Calculated properties

We ran RPBE//rev-vdW-DF2 on the reaction CO* → C* + O* on Si-terminated TaSi2(10-12) precovered with 15.7 Si per nm² (1.53 nm² cell) (remark: the layer has a lower arrangement that the search missed; the saddle has no imaginary mode on a rigid slab; the surface itself rearranges; the layer is metastable) and found that its apparent activation barrier, referenced to the gas-phase reactant is 0.43 eV and its TS energy shift, covered minus clean surface, gas-referenced is 0.03 eV.

We ran RPBE//rev-vdW-DF2 on Co(CO)<sub>3</sub>(NO)* → Co(CO)<sub>3</sub>* + NO* on H-precovered, Si-terminated CoSi<sub>2</sub>(111) (8.1 H/nm²) (surface cell area 1.12 nm²) (remark: counts from the reactant's rearranged layer; the top may be too high, as its layer is in a higher form than the reactant's; any barrier to entering the layer is left out; DFT didn't follow the whole path) and found that its apparent activation barrier, referenced to the gas-phase reactant is 1.43 eV.

We ran RPBE//rev-vdW-DF2 on the dissociation of SiHCl<sub>3</sub>* into SiHCl<sub>2</sub>* and Cl* on the Si-terminated (112) surface of tetragonal WSi<sub>2</sub> precovered with 8.0 Cl atoms/nm² (surface cell area 1.24 nm²) (remark: the layer has a lower arrangement that the search missed; the surface itself rearranges; counts from the reactant's rearranged layer; the top may be too high, as its layer is in a higher form than the reactant's; may include a further rebuilding of the surface) and found that its apparent activation barrier, referenced to the gas-phase reactant is 5.07 eV and its TS energy shift, covered minus clean surface, gas-referenced is 4.18 eV.

We ran RPBE//rev-vdW-DF2 on the elementary step BH<sub>3</sub>* → BH<sub>2</sub>* + H* on O-covered Mo(110) with 10.7 preadsorbed O atoms per nm² (surface cell area 1.12 nm²) (remark: the layer has a lower arrangement that the search missed; the layer rearranges into a higher form than its reference, and a lower one may exist; any barrier to entering the layer is left out) and found that its apparent activation barrier, referenced to the gas-phase reactant is -1.48 eV.

When the dissociation of adsorbed SiH<sub>2</sub>I<sub>2</sub> into adsorbed SiH<sub>2</sub>I and adsorbed I on the Si-terminated (011) surface of IrSi (b < a < c setting) precovered with 8.9 Cl per nm² (surface cell area 1.57 nm²) is calculated with optB88-vdW//rev-vdW-DF2 (remark: the same calculation in rev-vdW-DF2 missed its lab check on clean surfaces' barriers; any barrier to entering the layer is left out; DFT didn't follow the whole path), the apparent activation barrier, referenced to the gas-phase reactant is 0.40 eV.

We ran rev-vdW-DF2 on the reaction HCOOH* → HCO* + OH* on Ir(111) precovered with 1.9 (Cp) per nm² (surface cell area 1.61 nm²) (remark: this method missed its lab check on clean surfaces' barriers; the layer has a lower arrangement that the search missed; any barrier to entering the layer is left out) and found that its apparent activation barrier, referenced to the gas-phase reactant is -0.31 eV.

We ran r2SCAN+rVV10//rev-vdW-DF2 on the reaction Ru(cymene)(chd)* → Ru(cymene)* + chd* on Ru(10-15) precovered with 5.9 NH per nm² (1.69 nm² cell, chd: 1,3-cyclohexadiene, cymene: p-cymene) (remark: the same calculation in rev-vdW-DF2 missed its lab check on clean surfaces' barriers; the layer rearranges into a higher form than its reference, and a lower one may exist; the search may have missed a lower arrangement of the layer) and found that its apparent activation barrier, referenced to the gas-phase reactant is -2.60 eV and its TS energy shift, covered minus clean surface, gas-referenced is 3.26 eV.

When the reaction TiCpCl3* → Ti(cyclo[CCHCHCHCH])Cl3* + H* on Al-terminated γ-TiAl(110) precovered with 17.5 Al per nm² (surface cell area 1.37 nm²) is calculated with r2SCAN+rVV10//rev-vdW-DF2 (remark: the same calculation in rev-vdW-DF2 missed its lab check on clean surfaces' barriers; the barrier may be too low, as DFT didn't follow the whole path; the saddle is mainly another motion than the bond's breaking; the slab's lower magnetic state isn't used), the apparent activation barrier, referenced to the gas-phase reactant is 0.03 eV.